Computed values

According to PBE0-D3(BJ), the gas-phase reaction P(NHtBu)3 → P(NH2)(NHtBu)2 + Me2C=CH2 (remark: not checked against measurements) has a HTS − H_reactants at 298 K, single step of 275.6 kJ mol⁻¹ and a ΔS^‡ for one step at 298 K, 1 bar of 6 J/(mol K).
At the B2GP-PLYP-D3(BJ)//ωB97X-D3(BJ) level, the process ScO(OH)(g) + e⁻ → Sc(OH)(g) + O⁺(g) + 2e⁻ (remark: not checked against measurements) shows a reaction threshold energy from thermochemistry at 0 K of 20.36 eV.
According to r²SCAN with semicore states, a Ga atom (bonded to 4 O at 1.80 to 1.88 Å) in a-InGaZnO (In:Ga:Zn = 3:2:1) (pristine structure from quench run 2) (remark: such values missed their lab check; a learned potential made the glass) has a ⁷¹Ga quadrupolar coupling constant C_Q of 19.8 MHz.
At the ωB97M-V/C-PCM//B3LYP-D4 level, the aqueous cleavage of the Si-N bond of Si(NH2)2F-NH2 (a cluster model of silicon nitride) by water (helped by H3PO4) (3 further explicit waters, etchant at 1 mol/L, associative path) (remark: this method missed its lab check) shows a G(reactant complex) − G(separated reactants) at 25 °C of 12.2 kJ mol⁻¹, a first transition-state free energy referenced to the reactants at infinite separation (silicon–oxygen bond formation, 25 °C) of 28.4 kJ mol⁻¹, a G(first intermediate, adduct) − G(separated reactants) at 25 °C of 6.3 kJ mol⁻¹, a Gibbs free energy change from the separated reactants to the second intermediate, an adduct, at 25 °C of 13.8 kJ mol⁻¹, a relative Gibbs energy of TS2 (2 H transfers, 25 °C, separated reactants = 0) of 16.6 kJ mol⁻¹ and a free energy of adduct intermediate IM3 with respect to the isolated reactants at 25 °C of -60.1 kJ mol⁻¹.